Simulation summary

According to DFT-PBEsol, SnInCu in P42/mmc, tetragonal has a density of states N(E) averaged over approximately EF ± 0.4 eV of 0.337 states/eV per atom.

At the DFT-PBEsol level, K2NiF4-type Ca2SiO4 in I4/mmm (+2.4% uniaxial strain along [110]) shows a lowest optical phonon frequency at Γ (imaginary shown as negative) of 173.0 cm-1, a direction-averaged optical dielectric constant of 3.799 and a long-wavelength refractive index n∞ averaged over polarisation directions of 1.949. When unstrained Ca2SiO4 (β (larnite), P21/c) is measured, the refractive index is 1.715 (at 589 nm).

At the r2SCAN+D3(BJ)-ATM+SOC level, Y3GeS2 in P-3m1 shows a volume of 22.6 Å³/atom.

According to DFT-PBEsol, ordered Sn0.25Si0.75O2 in Pmmm, orthorhombic (at the lattice parameters of GeSi3O8) has a calculated VBM–CBM gap of 4.17 eV.

At the DFT-PBEsol level, Ga3AlAsSb3 in Pmm2 (+1.2% biaxial strain in the (100) plane) shows a calculated VBM–CBM gap of 0.00 eV.

According to HSE06+BSE, AlLiS2 in R-3m, rhombohedral has a binding energy of the first direct exciton of 0.345 eV and a BSE refractive index at 589 nm of 2.551.

According to DFT-PBEsol, In4Sc3Y in I4/mmm, tetragonal has a volume of 22.6 Å³/atom.

According to DFT-HSE06, Ag2MgSrBa2 in I4/mmm, tetragonal has a volume of 36.0 Å³/atom.